Simulation summary

Ca3CuNi2(PO4)4 (space group C2/c) by r2SCAN+U → electron effective mass along [010] 43 m_e
SrMoO3 (space group C2/m) by r2SCAN+U → electron mass parallel to the a-axis 0.41 m_e, out-of-plane (⊥ ab) electron effective mass m* 4.7 m_e, electron effective mass along [010] 30 m_e
PuSbI6 (space group C2) by r2SCAN+rVV10 → effective mass of conduction electrons along a direction inclined 10° to the reciprocal lattice vector a* 21 m_e, m_e* (10° from [001]) 38 m_e
RbBa2IrO4 (space group I4/mmm) by DFT (r2SCAN) → electron eff. mass (ab plane) 4.5 m_e, m_e* along c 21 m_e